the reaction SiF2CH3* → SiFCH3* + F* on Si-terminated ZrSi2(021) (axes c < a < b) by harmonic transition-state theory on rev-vdW-DF2 (remark: this method missed its lab check on barriers) => log10 of the forward rate constant in s⁻¹ (200 °C) 1.4, log10 of the forward rate constant in s⁻¹ (300 °C) 3.3, log10 of the forward rate constant in s⁻¹ (400 °C) 4.6, log10 of the backward rate constant in s⁻¹ (300 °C, per site at unit coverages) 3.9
ordered In₀.₅Al₀.₅P [P4̄m2], interstitial iron atom by r2SCAN with HSE06 band edges (remark: a lower state may be missing; a charge may not be stable) => highest stable charge 3 e
amorphous Ga-Zn oxide (Ga:Zn = 2:1), O atom (neighbours Ga at 1.84 Å (which has 5 O), Ga at 1.88 Å (4 O), Zn at 1.96 Å (4 O)), defect-free, quenched sample 7, 1 eV broadening, energy scale calibrated to ZnO's measured peak by LAK with a full core hole on r2SCAN geometries (remark: such values missed their lab check; a learned potential made the glass) => onset of the O K-edge absorption (where the cross-section reaches 0.25 Mb) 532.65 eV, centroid of the O K-edge absorption (over 528 to 548 eV) 538.77 eV, peak energy of the O K-edge absorption (1st of 3 peaks) 534.6 eV, peak energy of the O K-edge absorption (2nd of 3 peaks) 538.1 eV, peak energy of the O K-edge absorption (3rd of 3 peaks) 546.3 eV
rutile SnO₂, tin-site palladium, in its lowest form at each charge by HSEsol (remark: the supercell may bias an open shell's anisotropy; not checked against measurements) => lowest principal value of the elastic dipole (positive if it expands the crystal) (charge -1, Fermi level at the valence band top) -2.5 eV, middle principal value of the elastic dipole (positive if it expands the crystal) (charge -1, Fermi level at the valence band top) -1.9 eV, highest principal value of the elastic dipole (positive if it expands the crystal) (charge -1, Fermi level at the valence band top) 4.4 eV
nickel silicide Ni₂Si [Pnma], silicon-site niobium by optB86b-vdW on r2SCAN geometries (remark: not checked against measurements) => solution energy (against bulk Nb and bulk Si) 1.75 eV
non-polar orthorhombic (Pbcn) HfO2 with Sc on 6.25% of the cation sites and V on 6.25% of the cation sites, stress-free, one quasi-random Hf28Sc2V2O64 cell by r2SCAN (remark: not checked against measurements) => energy relative to the polar Pca21 phase -12.2 meV per formula unit
zinc-blende ZnS, sulfur-site bismuth by DD-RSH-CAM => distance from the Bi atom to its nearest neighbour, Zn (charge 0) 2.55 Å, displacement of the Bi atom from the lattice site (charge 0) 0.04 Å
Si dangling bond (backed by three Si) with added S near the interface of SiO2 on Si0.75Ge0.25(001) strained to Si, 0.8 Å into the Si0.75Ge0.25 from interface 2 by HSE06 (remark: one site in one model; a lower structure may be missing; the passivant also bonds to other atoms; the defect moves or rebonds away from this site; its depth differs with its charge; this method missed its lab check) => transition level above valence band of Si0.75Ge0.25 (+1/-1) 0.74 eV
zircon-type HfSiO₄, complex formed by an interstitial hydrogen atom and silicon-site aluminum, in its lowest form at each charge by DD-r2SCAN (remark: not checked against measurements) => relaxation volume (charge 0) 5.5 Å³, slope of the formation energy with tensile biaxial strain in the (001) plane (charge 0) -70 meV/%, slope of the formation energy with tensile strain under uniaxial stress along [100] (charge 0, minimum over orientations) -64 meV/%, slope of the formation energy with tensile strain under uniaxial stress along [100] (charge 0, maximum over orientations) -2 meV/%
Zr in the symmetric tilt Σ3(111)/[11̄0] GB of fcc Rh, one solute atom per 0.75 nm² by PBEsol (remark: only its sign in r2SCAN was checked against measurements) => Rice-Wang change in the work of separation per solute atom (negative if embrittling) (solute at its most stable site on either fracture surface) -0.30 eV
amorphous InZnO_x (In/Zn = 1/2), O atom (bonded to 2 In and 2 Zn; 2.88 Å from the defect) at an O vacancy (charge 0; the missing O was bonded to 4 Zn; nearest metals Zn at 1.6 Å, Zn at 1.7 Å, Zn at 1.8 Å, Zn at 2.4 Å and Zn at 3.4 Å) by LAK on r2SCAN geometries (remark: such values missed their lab check; a learned potential made the glass) => quadrupole coupling C_Q of ¹⁷O 2.22 MHz
h-BN [P63/mmc], Be on B's site next to C on N's site, at the measured lattice, charge +1, spin 1/2, about Cs symmetry, nucleus: N with 2 B at 1.46 Å and 1 Be at 1.67 Å, with the most spin, mean of 2 alike by HSE06 => net p spin on the atom (in its PAW sphere) 0.321 electrons
bare (010)-oriented β-Ga₂O₃ surface, O atom (bonded to H and C, and to Ga of the surface; donating an H bond to O) of intact adsorbed iPrOH, coverage 0.73 per nm² by PBEsol ΔSCF on r2SCAN+rVV10 geometries (remark: its lab check passed, but had no case like this; the surface is metastable, as it has a lower form) => core-level O 1s binding energy (from the vacuum level of the adsorbate-free surface, calibrated to one measured line) 538.64 eV, core-level O 1s binding-energy shift (relative to the substrate's own line) 2.22 eV
dissociation of adsorbed CHCHCCHO into adsorbed CHCHCCH and O on Ir(100) by rev-vdW-DF2 (remark: the barrier may be too low, as DFT didn't follow the whole path) => C-O distance in the transition state (breaking bond) 2.17 Å, magnitude of the transition state's imaginary frequency (rigid slab) 260 cm-1, net Bader charge on the adsorbate in the transition state -1.03 e, zero-point correction to the forward barrier -0.09 eV
breaking of the indium-oxygen (In-O) bond of the In₂O₃ model cluster In(OH)₂(H₂O)-OIn(OH)₂(H₂O) by ethanedioic acid in water, 3 further explicit waters, etchant at 1 mol/L, a path on which the metal first binds the new group by LC-ωPBE-D3(BJ)/SMD//B3LYP-D4 (remark: this method missed its lab check; the change with temperature is unreliable; the metal has fewer neighbors than in many solids, so may react far more easily than its film; the metal may hold too few waters; ωB97M-V's barriers on metals are below measured ones; forms with a further bridge, which can be much lower, were left out) => log10 of the Eyring rate per bond in s⁻¹ (80 °C, 1 mol/L of etchant) 4.2
W_Hf near the interface of monolayer WSe₂ capped with amorphous HfO₂, 2.7 Å into the amorphous HfO2 from interface 1, at a site bonded to 7 O by r2SCAN+rVV10 (remark: one site in one model; the same calculation in HSE06 missed its lab check) => effective correlation energy U (charge +1) 0.70 eV
amorphous InGaO_x (In/Ga = 1/1), O atom (bonded to 2 In and 2 Ga at 1.88 to 2.45 Å), defect-free, quenched sample 7 by r2SCAN with semicore states (remark: such values missed their lab check; a learned potential made the glass) => quadrupole coupling C_Q of ¹⁷O 3.01 MHz
gas-phase ligand exchange Ru(Me-amd)2(CO)2 + SiH2Cl2 → Ru(Me-amd)Cl(CO)2 + SiH2ClN(C(CH3)(NCH3))(CH3), Me-amd: N,N'-dimethylacetamidinate by ωB97X-D3(BJ) (ωB97X-V for some structures) => reaction entropy at 298 K and 1 bar 23.6 J/(mol K)
amorphous GaZnO_x (Ga/Zn = 1/2), O atom (bonded to 2 Ga and 1 Zn at 1.85 to 1.96 Å), defect-free, quenched sample 7 by LAK on r2SCAN geometries (remark: such values missed their lab check; a learned potential made the glass) => quadrupole coupling C_Q of ¹⁷O 4.88 MHz
non-crystalline In–Ga–Zn oxide with [In]:[Ga]:[Zn] = 3:2:1, O atom (bonded to 2 In and 1 Ga; to 3 In without the defect; 2.44 Å from the defect) at interstitial H (charge -1; as H on metal; nearest metals In at 1.8 Å, In at 1.9 Å, Zn at 3.0 Å, In at 3.2 Å and Ga at 3.2 Å) by LAK on r2SCAN geometries (remark: such values missed their lab check; a learned potential made the glass; usually not the lowest form at this charge; includes a lasting rearrangement of the glass) => quadrupole coupling C_Q of ¹⁷O 5.25 MHz
N-terminated rock-salt TaN(111) / CsCl-type RuAl(110) junction, listed from the bottom up, matched at 12:8 surface cells, strained by up to 2.2%, each crystal's close-packed rows turned from the last one's by 8° by PBEsol + Landauer transport (remark: the same calculation in r2SCAN missed its lab check on sharp joins of pure metals; an idealized interface; a layer is distorted or partly rebuilt; this functional has a lower form) => specific resistance 8.33 fΩ m², mean electron reflection probability (incident from the lower TaN) 93.4 %, mean electron reflection probability (incident from the upper RuAl) 91.9 %, Landauer conductance per area 0.1112 ×10¹⁵ S/m²
H/GaAs(110) with 13.3 H atoms nm⁻² adsorbed on the originally clean surface, 1.35 nm² cell by r2SCAN+rVV10 (remark: a rebuilt layer, which a real surface needn't reach) => mean Bader charge before the modification (lifted surface As bonded to 3 H of the added atoms) -0.63 e, mean Bader charge after the modification (lifted surface As bonded to 3 H of the added atoms) 0.75 e, mean length of the intact back bonds to Ga before the modification (lifted surface As bonded to 3 H of the added atoms) 2.417 Å, mean length of the intact back bonds to Ga after the modification (lifted surface As bonded to 3 H of the added atoms) 2.571 Å
diamond cubic Si [Fd3̄m], complex formed by a substitutional gallium impurity and a substitutional gold impurity, charge -1, spin 1/2, about Cs symmetry, nucleus: Si with 3 Si at 2.32 to 2.36 Å and 1 Au at 2.36 Å, 4.1 Å from the atom with the most spin by HSE06 (remark: rough, as it's sensitive to the k-mesh; the isotropic part lacks core polarization) => principal ²⁹Si hyperfine value (smallest in size) 25.3 MHz, principal ²⁹Si hyperfine value (middle in size) 26.1 MHz, principal ²⁹Si hyperfine value (largest in size) 30.3 MHz
2×1-reconstructed Ge(001), otherwise H-terminated, reaction C3H7* → H* + C3H6(g) (β-hydride elimination; the group's β H atom goes to the Ge atom that bore the alkyl) at the two atoms of one dimer (Ge-C3H7 and Ge-H), 2.56 nm² cell by RPBE//r2SCAN+rVV10 (remark: not checked against measurements) => activation barrier 3.02 eV, reverse barrier (from the adsorbed products) 1.91 eV
free-standing ZrO₂ slab (parent phase: antipolar orthorhombic Pbca, orientation: (100), cation layers: 6), indexed on a 10.1 × 5.3 × 5.1 Å cell, with 2 H2O taken up on each face per 27 Å² cell by PBEsol on r2SCAN+rVV10 geometries (remark: the same calculation in r2SCAN+rVV10 missed its lab check; the bare film is only metastable) => energy change from the bare film (per H2O taken up, negative if favorable) -1.564 eV
isolated In atom on suspended defect-free single-layer h-BN, strained 4% biaxially in tension, at the transition state for passing through by r2SCAN+rVV10 => distance from the sheet's mid-plane 0.66 Å, Bader charge of In 1.12 e, Hirshfeld moment of In 0.12 μB, net spin moment 1 μB, shortest In-N distance 2.09 Å, shortest In-B distance 2.13 Å
Ru(0001), with a quarter layer of O in hcp hollows (2×2), surface Ru atom (bonded to O and 9 Ru, and to Si of the adsorbate; 1.1 Å below the adsorbate-free surface's top heavy atom) beside the adsorbed product of the step Si2Cl6 → SiCl3* + SiCl3* (SiCl3 = trichlorosilyl), coverage 0.99 per nm² by r2SCAN ΔSCF on r2SCAN+rVV10 geometries (remark: its lab check passed, but had no case like this; the product may have lower forms) => core-level Ru 3d5/2 binding energy (from the Fermi level, calibrated to one measured line) 280.03 eV, core-level Ru 3d5/2 binding-energy shift (relative to the substrate's own line) 0.04 eV, initial-state part of the Ru 3d5/2 shift (relative to the substrate's own line) -0.04 eV, final-state (screening) part of the Ru 3d5/2 shift (relative to the substrate's own line) 0.08 eV
reaction Sc(CH3)Cp2* → ScCp2* + CH3* on Al/Sc-terminated Al3Sc(111) by harmonic transition-state theory on rev-vdW-DF2 (remark: this method missed its lab check on barriers) => log10 of the backward rate constant in s⁻¹ (300 °C, per site at unit coverages) 9.2
tetragonal SrTiO₃(001) (clean, TiO₂-terminated), etch step *OH + *OH → *O + H2O(g) (H2O forming from OH and a neighbouring OH; once the site has reacted with 2 HCl), 1.21 nm² cell by r2SCAN+rVV10 (remark: not checked against measurements; a better way to the gas may need less; the initial surface may have a lower form) => overall barrier (largest rise from any state to a later one, desorption included) 2.08 eV
polar orthorhombic (Pca21) Hf0.5Zr0.5O2 with Zn on 3.12% of the cation sites and compensating vacancies on 1.56% of the O sites, (001) film at +2% biaxial strain, one quasi-random Zr16Hf15ZnO63 cell, uniform polarization reversal with oxygen crossing the cation planes, through Pbcm by HSE06 on r2SCAN+rVV10 geometries (remark: not checked against measurements) => switching barrier 185.0 meV per formula unit
splitting of H₂* into 2 H* on Al-terminated RuAl(100) with Al precoverage of 14.9 per nm², 1.07 nm² cell by RPBE//rev-vdW-DF2 (remark: not checked against measurements; the layer is metastable) => reaction energy (each species adsorbed separately) -0.10 eV
a-SiO₂ with 4.1 OH/nm², etch step (*O)2SiF2 + HF(g) + NH3(g) → (*O)SiF3 + *OH + NH3(g) (HF breaking the Si-O back bond, with NH3 as the proton's relay), at a site where one Si atom starts bonded to F at 1.58, F at 1.58, O at 1.59, O at 1.61 Å, 1.45 nm² cell by r2SCAN+rVV10 (remark: this method missed its lab check on barriers; a barrierless path may exist; a better way to the gas may need less; a higher saddle may lie on the way; one patch of a glass that a learned potential made; one site of one small amorphous model; the reference surface relaxed to a lower form; the saddle covers only a later part of the step; the surface is metastable, as it has a lower form) => overall barrier (largest rise from any state to a later one, desorption included) 1.68 eV